Simulation summary

- Si(100)-(2×1), with one H on each dimer atom, after replacing 3.4 H per nm² by I, reaction H(surface) + 1/2 I2(g) → I(surface) + 1/2 H2(g), 1.18 nm² cell: rev-vdW-DF2//r2SCAN+rVV10 (remark: r2SCAN+rVV10 missed its lab check on metals) integral reaction energy at this coverage, averaged from zero coverage -0.97 eV
- pristine surface of amorphous InGaZnO$_{4}$, Ti atom (in C6H18N3Ti; bonded to 3 N, and to O of the surface) of reacted Ti(NMe2)4 (split into C6H18N3Ti (on O and Zn) and C2H6N (on Ga)), coverage = 0.86/nm2: r2SCAN on r2SCAN+rVV10 geometries (remark: one small patch, and a learned potential made the glass; other products may be lower) initial-state Bader charge of Ti (no core hole) 2.08 e